First-principles data

formula	system	method	remark	result
SiBr2 on Si-terminated NbSi2(10-12) with 15.6 preadsorbed Si atoms per nm²	surface cell area 1.53 nm²	RPBE//rev-vdW-DF2	the same calculation in rev-vdW-DF2 missed its lab check on clean surfaces; the surface itself rearranges; an adsorbed state may be short-lived; the layer has a lower arrangement that the search missed; the layer is metastable	adsorption energy E_ads (negative = bound) -1.76 eV
a free-standing (111) film of 6 cation layers cut from polar orthorhombic (Pca21) ZrO2	polar axis c, with 1 × (OH⁻ added on the positive face and H⁺ added on the negative face), doped with 2 N for O and 1 O vacancy per 46 Å² cell, dopants in the middle layers	r²SCAN on r²SCAN+rVV10 geometries	not checked against measurements; the doped film is only metastable; sensitive to the arrangement of H; its sign can depend on which middle layer the dopants took	dopant-induced shift in the vacuum-level step ΔE_vac (P+ surface minus P− surface) 0.16 eV
α-quartz SiO2	Zr–Cu complex (Zr_Si–Cu_i), charge 0, spin 1/2, about C1 symmetry, nucleus: Cu with 3 O at 2.13 to 2.44 Å and 1 Zr at 2.61 Å, part of the defect and with the most spin	r²SCAN on HSE06 geometries	this charge is never the stable one	atomic spin population (Voronoi partitioning) 0.425 electrons
monolayer PtS2 on a polar monolayer of α-In2Se3-type Al2Te3	2×2 on √3×√3 cells, rotated by 30°, the polar layer strained to fit, the polar layer's dipole away from PtS2, which lies on its sixfold side	rev-vdW-DF2	not checked against measurements	conduction band discontinuity, Ec(PtS2) − Ec(polar layer) 0.303 eV; conduction-band minimum (CBM) energy of PtS2, with the vacuum level below the polar layer set to zero -3.315 eV
bare Ru(0001)	band of the antisymmetric Ru-C stretch of C bonded to two C and four Ru (mixed with the antisymmetric Ru-C stretch of CH bonded to two C and two Ru; one mode per cell) at the reacting site after the step RuCp2 → C10H9Ru* + H* (RuCp2 dissociates at a C-H bond of a ring), 1.0 nm² cell	DFT (PBEsol)	the product may have lower forms	average length of the stretching bonds 2.201 Å
step NH3* → NH2* + H* on hfac-precovered Rh(111) (1.3 hfac/nm²)	1.57 nm² cell, hfac: hexafluoroacetylacetonate	optB88-vdW//rev-vdW-DF2	the same calculation in rev-vdW-DF2 missed its lab check on clean surfaces' barriers; any barrier to entering the layer is left out	transition-state energy relative to the gas-phase reactant 0.12 eV
amorphous In-Zn-O with In:Zn = 1:2	O atom (neighbours Zn at 2.04 Å (which has 4 O), Zn at 2.09 Å (4 O), In at 2.11 Å (5 O), In at 2.15 Å (6 O)), defect-free, melt-quenched sample 3	LAK ΔSCF on r²SCAN geometries	not checked against measurements; a learned potential made the glass	EB(O 1s) − ⟨EB(O 1s, defect-free film)⟩ 0.09 eV
bare hexagonal La2O3(0001)	C atom (in C2H6N; bonded to 3 H and N, and to La of the surface; C-N 1.45 Å, C-surface La 3.11 Å) of the adsorbed product of the step Hf(NMe2)4 → Hf(NMe2)3* + NMe2*, coverage 0.83 per nm²	r²SCAN ΔSCF on r²SCAN+rVV10 geometries	not checked against measurements; the product may have lower forms	initial-state effect on the C 1s CLBE shift, referenced to C bonded to 3 H and N in Hf(NMe2)4 vapor, mean over 8 such atoms 0.70 eV